Computed values

- the reaction Rh(cod)(Cp)* + O* → Rh(cod)* + cyclo[CH(O)CHCHCHCH]* on Rh(211), cod: 1,5-cyclooctadiene: harmonic transition-state theory on RPBE//rev-vdW-DF2 (remark: only an estimate, as no saddle converged) log10 of the reverse rate coefficient in s⁻¹ per surface site at 300 °C, for unit coverages of the reacting species -10.7
- the gas-phase protolysis WBr2F3 + HF → WBrF4 + HBr: ωB97X-D3(BJ) ΔS‡(298 K, 1 bar) relative to separated reactants on the doublet surface -153.5 J/(mol K), ΔE_ZPE (doublet TS minus separated reactants) -4.5 kJ/mol
- amorphous In-Zn oxide (In:Zn = 1:2), O atom (bonded to 2 In and 2 Zn; 3.36 Å from the defect) (the lower in coupling of 2 such) at an O vacancy (charge +2; the missing O was bonded to 2 In and 2 Zn; nearest metals Zn at 2.3 Å, Zn at 2.3 Å, In at 2.7 Å, In at 3.0 Å and Zn at 3.0 Å): DFT-r2SCAN (remark: such values missed their lab check; a learned potential made the glass; the sign means little, as η is near 1) ¹⁷O quadrupole coupling constant (C_Q) 0.95 MHz, EFG asymmetry parameter η 0.98
- InGaZnO4 (amorphous), O atom (neighbours Ga at 1.84 Å (which has 4 O), In at 2.12 Å (5 O), In at 2.16 Å (5 O); 3.27 Å from the defect) at an O vacancy with one H 3.4 Å away (charge -1; as H on metal; the missing O was bonded to 3 In and 1 Ga; the metals nearest to the vacant site are Ga at 1.5 Å, Zn at 1.9 Å, Ga at 2.2 Å, Zn at 3.2 Å and Ga at 3.3 Å): DFT-r2SCAN (remark: such values missed their lab check; a learned potential made the glass; metals trap two of the electrons, and in HSE06 such forms are almost never as stable as charge +1) ¹⁷O quadrupole coupling constant (C_Q) 5.13 MHz, EFG asymmetry parameter η 0.32
- bare Pt(111), C atom (in C6H18N3Si; bonded to 3 H and N; C-N 1.48 Å; one of 5 alike) of reacted SiH(NMe2)3 (split into C6H18N3Si (on Pt) and H (on Pt)), coverage 0.94 per nm²: r2SCAN on r2SCAN+rVV10 geometries (remark: other products may be lower) Bader charge on C in the ground state 0.33 e, C Bader charge (core-hole state, incl. hole charge) -0.80 e, number of electrons gained by the adsorbate on core-hole formation from Bader analysis, which overestimates the charge transfer 0.54, peak-to-peak variation of the initial-state carbon 1s shift among like atoms 0.18 eV
- Ga2O3 (amorphous), O atom (bonded to 3 Ga; 1.94 Å from the defect) at an O vacancy (charge +2; the missing O was bonded to 3 Ga; nearest metals Ga at 1.9 Å, Ga at 2.1 Å, Ga at 2.4 Å, Ga at 3.5 Å and Ga at 3.5 Å): DFT-r2SCAN (remark: not checked against measurements; a learned potential made the glass; without the cell's charged background, about 0.2 eV higher per unit of positive charge; with the core hole its sign may differ) ΔEB(O 1s, initial state) with respect to the pristine-film O average 0.72 eV, initial-state O 1s core-level binding energy shift relative to the same atom in the defect-free structure 0.68 eV
- clean (001) face of TiSi2 in the C54 structure, C atom (bonded to 3 H, and to Si of the surface) of intact adsorbed CH3, θ = 0.64 nm⁻²: PBEsol ΔSCF on r2SCAN+rVV10 geometries (remark: not checked against measurements; the thin slab distorts; the surface is metastable, as it has a lower form) XPS chemical shift of C 1s vs. C bonded to 4 H in CH4(g) (adsorbate-free surface work function added) -2.65 eV
- hydroxylated α-cristobalite SiO2(101) (single silanols, 4.9 OH/nm²), reaction O-SiH3* + HCOOH → O-SiH2(O2CH)* + H2 (co-reactant's ligand exchange; following O-H* + SiH3(NiPr2) → O-SiH3* + HNiPr2; the grafted Si is bonded to one O of the surface), calculated in a cell of 1.63 square nanometers: r2SCAN+rVV10 ZPVE correction to ΔE‡ referenced to the adsorbed reactants -0.06 eV, ΔZPE‡ relative to the separated reactants -0.02 eV, zero-point energy correction to the adsorption energy before reaction 0.04 eV, ZPE contribution to ΔE_rxn (separated products relative to separated reactants) -0.18 eV